intact Al–O bond near the amorphous Al₂O₃/amorphous SiO₂ interface, 0.6 Å into the amorphous Al2O3 from interface 1, total charge 0, reaction: Al-O + H2O → Al-OH + H-O by HSE06 (remark: one path at one site in one model; the bonds that change differ from those named; an end point may not be fully relaxed; more than one step, with one saddle converged; not checked against measurements) → energy of the transition state relative to the neutral site alone and H2O in the gas 0.21 eV
regular In–O bond near the amorphous Al₂O₃/bixbyite In₂O₃(001) heterojunction, 0.6 Å into the bixbyite In2O3 from interface 2, total charge 0, reaction: In-O + H2O → In-OH + H-O by HSE06 (remark: one path at one site in one model; not checked against measurements) → energy of the transition state relative to the neutral site alone and H2O in the gas 1.36 eV, energy of the final state relative to the neutral site alone and H2O in the gas 1.08 eV
V_O near the SiO₂/4H-SiC interface, polar (0001) and (000-1) faces, 0.9 Å into the amorphous SiO2 from interface 1, the Si face, (0001), of 4H-SiC against SiO2, total charge 0, reaction: Si-Si + H2O → Si-OH + H-Si by HISS (remark: one path at one site in one model; the bonds that change differ from those named; an end point may not be fully relaxed; more than one step, with one saddle converged; not checked against measurements) → energy of the transition state relative to the neutral site alone and H2O in the gas 1.86 eV
an O vacancy near the interface of orthorhombic Hf0.5Zr0.5O2(100) on amorphous SiO2, 5.0 Å into the amorphous SiO2 from interface 1, total charge 0, reaction: Si-Si + H2O → Si-OH + H-Si by r2SCAN (remark: one path at one site in one model; may include a change elsewhere in the stack; not checked against measurements) → energy of the transition state relative to the neutral site alone and H2O in the gas 0.89 eV